With PBE+D3(BJ), we obtain for selenium in P3_121, #152 a hole effective mass (harmonic mean over directions) of 0.233 m_e. Experiment gives Se (P3121) a hole mass of 1.4 m_e (trigonal, density-of-states).

With r2SCAN, we obtain for ScVBr6 in P-31m, #162 a maximum site-projected spin moment of 1.861 μB.